Calculated properties

compound & symmetry & case & theory & remark & result \\
\hline
Ta$_{2}$TiN$_{3}$ & P6$_{3}$/mmc & - & DFT-PBEsol & - & elastic constant C$_{33}$ 761.4 GPa; elastic constant C$_{44}$ 243.0 GPa; polycrystalline Poisson's ratio ν (Hill average) 0.216; speed of sound (longitudinal, polycrystalline) 7.204 km/s; S-wave velocity of the polycrystalline material 4.337 km/s; Θ$_{D}$ (elastic) 656.6 K \\
ordered In$_{0.2}$Ga$_{0.8}$P$_{0.6}$As$_{0.4}$ & R3m & - & DFT (LDA) & - & electron effective mass m* 0.05 mₑ \\
ordered Ga$_{0.4}$Al$_{0.6}$Bi & I$\bar{4}$m2 & - & DFT-r2SCAN & - & formation energy from the elements -0.01 eV per atom \\
AuNiSn & P4/nmm & using the CuNiSn cell parameters & SCAN & - & DOS near E$_{F}$ (about ±0.2 eV) 0.536 states/eV per atom \\
BeCdGe2P4 & I-4 & - & PET-OMAD-S (machine-learned potential) & - & elastic constant C$_{44}$ 55.20 GPa; polycrystalline Poisson's ratio ν (Hill average) 0.271; speed of sound (longitudinal, polycrystalline) 5.749 km/s; S-wave velocity of the polycrystalline material 3.224 km/s; Θ$_{D}$ (elastic) 396.3 K \\
NbRhSn half-Heusler & - & +0.75% [111] uniaxial strain & PET-MAD-S 1.6 (machine-learned potential) & - & strain energy per atom 0.518 meV atom⁻¹; uniaxial stress (tension positive) 1.113 GPa \\
SnCdSe2 & P-4m2 & - & MN15-L & doubtful: the gap is so narrow that the bands may be crossed or inverted & computed minimum direct band gap 0.533 eV \\
MgHf$_{3}$O$_{4}$ & Pm$\bar{3}$m & - & DFT-r2SCAN & - & calculated density 11.21 g/cm3; avg. NN distance r$_{NN}$ 2.260 Å; cell length a 4.521 Å; mean distance d$_{avg}$ of the 6 nearest atoms from the O site 2.260 Å \\
ordered PbGe$_{0.5}$Si$_{0.5}$O$_{4}$ & C2/m & - & SevenNet-0+D3(BJ) (machine-learned potential) & - & modulus of rigidity (Hill average) 66.66 GPa; polycrystalline Young's modulus (Hill) 178.9 GPa; polycrystalline Poisson's ratio ν (Hill average) 0.342; speed of sound (longitudinal, polycrystalline) 5.944 km/s; S-wave velocity of the polycrystalline material 2.915 km/s; Θ$_{D}$ (elastic) 433.8 K \\
VNb$_{2}$C$_{2}$ & R$\bar{3}$m & - & DFT (LDA) & - & computed E$_{g}$ 0.00 eV \\
TaAs & Immm & - & AM05 & - & computed E$_{g}$ 0.00 eV \\
MgSc2N & R-3m & - & DFT-PBEsol & - & DOS near E$_{F}$ (about ±0.2 eV) 0.698 states/eV per atom; avg. Fermi velocity v$_{F}$ 2.631 10⁵ m/s; modulus of rigidity (Hill average) 54.09 GPa; polycrystalline Young's modulus (Hill) 132.2 GPa; elastic constant C$_{11}$ 193.9 GPa; elastic constant C$_{12}$ 46.04 GPa \\
AuSn2Sb & R-3m & +3% biaxial strain in the (0001) plane & AM05 & - & DOS near E$_{F}$ (about ±0.2 eV) 0.452 states/eV per atom; avg. Fermi velocity v$_{F}$ 9.203 10⁵ m/s; strain energy per atom 5.278 meV atom⁻¹; average in-plane stress (tensile positive) 1.310 GPa \\
anhydrous copper nitroprusside (FeCuC$_{5}$N$_{6}$O) & - & ε$_{biax}$ = +1.2% in the (001) plane & DFT-PBEsol & - & min. optical phonon freq. at Γ (imag. as negative) 15.74 1/cm \\
YTiPdCu & F$\bar{4}$3m & - & DFT-r2SCAN & - & calculated density 6.944 g/cm3; avg. NN distance r$_{NN}$ 2.877 Å; cell length a 6.645 Å; mean distance d$_{avg}$ of the 8 nearest atoms from the Ti site 2.877 Å \\
Ag$_{3}$TiF$_{7}$ & R3m & uniaxial [11$\bar{2}$0] strain of +2%, laterally clamped & DFT-PBEsol & without LO-TO splitting & highest Γ-point phonon frequency 534 1/cm \\
AlInAsBi & Pmm2 & - & DFT-PBEsol & - & formation energy from the elements -0.06 eV per atom \\
SrNi$_{2}$Cu$_{3}$ & P6/mmm & - & MS0 & - & cell volume per atom 14.7 A^3/atom \\
strontium diazenide (SrN$_{2}$) & I4/mmm & - & DFT-r2SCAN & - & DOS near E$_{F}$ (about ±0.2 eV) 0.502 states/eV per atom; avg. Fermi velocity v$_{F}$ 5.217 10⁵ m/s; modulus of rigidity (Hill average) 38.75 GPa; polycrystalline Young's modulus (Hill) 99.78 GPa; elastic constant C$_{11}$ 109.0 GPa; elastic constant C$_{12}$ 68.72 GPa \\
Sr$_{5}$MgO$_{6}$ & C2/m & - & PBEsol+D3 & doubtful: it includes the strain energy of another functional's geometry & formation energy from the elements -2.75 eV per atom \\
indium(III) arsenate (InAsO$_{4}$) & I4$_{1}$/a & - & HSE06@PBE & - & computed minimum direct band gap 3.221 eV \\
Cs$_{2}$NiF$_{5}$ & P4/mmm & - & DFT-HSE06 & - & cell volume per atom 21.5 A^3/atom \\
Cs2SeF2Cl4 & I4/mmm & +2.25% uniaxial strain along [110] & DFT-r2SCAN & - & static k value 7.2 \\
Hf$_{2}$GeN$_{4}$ & I$\bar{4}$2d & +1.2% [001] uniaxial strain & DFT-HSE06 & - & cell volume per atom 12.8 A^3/atom \\